| Compound | Space group | Case | Theory | Remark | Result |
|---|---|---|---|---|---|
| OH-terminated amorphous SiO2 (4.1 OH nm⁻²) | - | reaction O-H* + AlMe2(OiPr) → O-AlMe2* + iPrOH (AlMe2(OiPr) = isopropoxodimethylaluminium) at a full inhibitor layer of bis(dimethylamino)dimethylsilane (bound by SiMe2(NMe2)2 + H* → SiC4H12N* + C2H7N; 2.1 per nm²), less one molecule per cell,, surface cell area 1.45 nm², p = 10 Pa | transition-state theory on HSE06-D3(BJ)//r²SCAN+rVV10 | not checked against measurements; one patch of a glass that a learned potential made; the reference layer relaxed to a lower form; the slab has a lower form; with estimated vibrations | Arrhenius activation energy of the reaction from the adsorbed state (250 °C) 0.70 eV; log10 of the rate constant of the reaction from the adsorbed state in s⁻¹ (250 °C) 6.3; log10 of the reverse rate constant in s⁻¹ (250 °C) 5.4; Arrhenius activation energy of desorption of the gaseous product (250 °C) 1.29 eV; log10 of the rate constant of desorption of the gaseous product in s⁻¹ (250 °C) 4.5; log10 of the reaction probability per collision (250 °C) 0.0 |
| amorphous AlOF (a-AlOF) | - | ligand transfer F* + TiCl4 → Cl* + TiFCl3, which hands Cl to a top Al atom (originally bonded to 4 F and 2 O), cell area 1.39 nm² | ωB97M-V//r²SCAN+rVV10 | not checked against measurements; one site of one small amorphous model; the starting site has a lower form | adsorption energy before reaction (negative if bound) -1.54 eV; reaction energy (from the separated reactants to the adsorbed products, before desorption) -0.55 eV; reaction energy (from the separated reactants to the separated products, in the surface's lowest form found) 0.04 eV |
| F⁻ production from gas-phase HF by electron attachment with H atom loss | - | - | PBE0-D3(BJ)//ωB97X-D3(BJ) | not checked against measurements | thermochemical threshold energy at 0 K 2.41 eV |
| the gas-phase dissociation SiCl2(OSiH3) → SiCl(OSiH3) + Cl | - | - | ωB97M-V//ωB97X-D3(BJ) | not checked against measurements | bond dissociation energy at 0 K 2.63 eV |
| cubic TiSrO3 | No. 221 | Cl in an interstitial position (Cl_i) | r²SCAN with HSE06 band edges | a lower state may be missing; the guest may have taken a host atom's site | zero phonon line (electron capture at charge 0) 1.76 eV; relaxation energy (electron capture at charge 0) 1.50 eV; mean phonon energy (electron capture at charge 0) 74 meV; lower bound on the Huang Rhys factor (electron capture at charge 0) 20.2; classical barrier to nonradiative capture (electron capture at charge 0) 0.01 eV |
| dissociation of adsorbed Ir(CH2CCH2) into Ir* and CH2CCH2* on Ir(211) | - | - | harmonic transition-state theory on RPBE//rev-vdW-DF2 | - | log10 of the forward rate constant in s⁻¹ (200 °C) 3.4; log10 of the forward rate constant in s⁻¹ (300 °C) 5.0; log10 of the forward rate constant in s⁻¹ (400 °C) 6.2; log10 of the backward rate constant in s⁻¹ (300 °C, per site at unit coverages) 6.6 |
| gas-phase reaction YCl2(OH) → YCl2 + OH | - | - | ωB97M(2)//PBE0-D3(BJ) | not checked against measurements | bond dissociation enthalpy at 298 K 537.0 kJ/mol |
| amorphous oxide with a metal composition of In:Ga:Zn = 2:1:2 | - | O atom (bonded to 2 In and 1 Ga; 3.28 Å from the defect) at an O vacancy (charge 0; the missing O was bonded to 2 In, 1 Ga and 1 Zn; nearest metals Zn at 1.5 Å, In at 1.9 Å, Ga at 2.5 Å, In at 2.6 Å and Zn at 3.1 Å) | HSE06 on r²SCAN geometries | such values missed their lab check; a learned potential made the glass | quadrupole coupling C_Q of ¹⁷O 5.47 MHz |